First-principles data

A Ti atom (bonded to 4 N, and to Ru of the surface) of intact adsorbed Ti(NMe2)4 on pristine ruthenium (0001) substrate (surface coverage 0.99 nm⁻²) was studied in PBEsol ΔSCF on r2SCAN+rVV10 geometries (remark: not checked against measurements; less sure for a transition metal in a compound), where its core-level Ti 2p3/2 binding-energy shift (relative to Ti bonded to 4 N in gaseous Ti(NMe2)4, after adding the adsorbate-free surface's work function) equals -0.26 eV.